Calculated properties

Crystal	Symmetry	Method	Result
CaClF	P6_3/mmc, hexagonal	PBE	calculated bandgap energy 5.55 eV
GePb9	R3m, rhombohedral	MACE-MPA-0 (machine-learned potential)	mean atomic volume 40.3 Å^3/atom